Calculations on cobalt aluminide (CoAl) [Pm-3m] (under [211] uniaxial tensile stress) with r2SCAN meta-GGA (remark: run without spin, though a magnetic state lies lower at the highest stress) yield a true tensile stress (at 1% tensile strain) of 3.38 GPa, a true tensile stress (at 2.5% tensile strain) of 7.89 GPa, a true tensile stress (at 5% tensile strain) of 14.1 GPa, a true tensile stress (at 7.5% tensile strain) of 18.8 GPa, a true tensile stress (at 10% tensile strain) of 22.6 GPa and a true tensile stress (at 12.5% tensile strain) of 25.2 GPa.
With RPBE, we obtain for gallium antimonide (GaSb) [F-43m] (uniaxial tension along [100] superimposed on a constant hydrostatic pressure of 4 GPa, other stress components relaxed, stress and strain relative to the hydrostatic state) a true tensile stress (at 1% tensile strain) of 0.57 GPa, a true tensile stress (at 2.5% tensile strain) of 1.48 GPa, a true tensile stress (at 5% tensile strain) of 3.02 GPa, a true tensile stress (at 7.5% tensile strain) of 4.63 GPa, a true tensile stress (at 10% tensile strain) of 6.20 GPa and a true tensile stress (at 12.5% tensile strain) of 7.66 GPa.
With RPBE, we obtain for ordered Ni-for-Cu substitution (1 per 16 Cu sites) in copper (Cu) [Fm-3m] (Cu15Ni, no net charge, symmetry Im-3m, stretched along [110], other stresses zero) a true tensile stress (at 8.8% tensile strain) of 4.63 GPa and a true tensile stress (at 10% tensile strain) of 4.29 GPa.
With RPBE, we obtain for InP [P63mc] (wurtzite structure, in tension along [10-10], other stresses relaxed) a true tensile stress (at 15% tensile strain) of 9.10 GPa, a true tensile stress (at 16.4% tensile strain) of 9.20 GPa, a true tensile stress (at 17.5% tensile strain) of 9.13 GPa, a true tensile stress (at 18.8% tensile strain) of 8.83 GPa and a true tensile stress (at 20% tensile strain) of 8.11 GPa.
With r2SCAN meta-GGA, we obtain for silicon carbide (SiC) [F-43m] (stretched along [100] with all other stress components relaxed to a constant 2 GPa hydrostatic tension, stress and strain in excess of their hydrostatic values) a true tensile stress (at 15% tensile strain) of 55.5 GPa, a true tensile stress (at 17.5% tensile strain) of 63.9 GPa, a true tensile stress (at 20% tensile strain) of 71.5 GPa, a true tensile stress (at 22.5% tensile strain) of 78.2 GPa, a true tensile stress (at 25% tensile strain) of 84.0 GPa and a true tensile stress (at 27.5% tensile strain) of 88.6 GPa.
With GGA-PBEsol, we obtain for AlNTi2 [P63/mmc] (MAX-phase structure under uniaxial tensile stress along [2-1-10], lateral and shear stresses relaxed to zero) a true tensile stress (at 15% tensile strain) of 27.5 GPa and a true tensile stress (at 17.5% tensile strain) of 30.2 GPa.
With RPBE, we obtain for ordered Ta-for-Ru substitution (1 per 16 Ru sites) in ruthenium (Ru) [P63/mmc] (neutral Ru15Ta supercell, space group P-6m2, uniaxial tension along [0001], all other stress components relaxed) a true tensile stress (at 1% tensile strain) of 4.85 GPa, a true tensile stress (at 2.5% tensile strain) of 11.6 GPa, a true tensile stress (at 5% tensile strain) of 21.4 GPa, a true tensile stress (at 7.5% tensile strain) of 29.6 GPa, a true tensile stress (at 8.8% tensile strain) of 32.7 GPa and a true tensile stress (at 10% tensile strain) of 35.1 GPa.
With r2SCAN meta-GGA, we obtain for ordered Re-for-W substitution (1 per 16 W sites) in tungsten (W) [Im-3m] (W15Re cell in Pm-3m, no net charge, uniaxial-stress tension in [100], other stress components zero) a true tensile stress (at 13.6% tensile strain) of 31.0 GPa, a true tensile stress (at 15% tensile strain) of 30.7 GPa and a true tensile stress (at 17.5% tensile strain) of 29.2 GPa.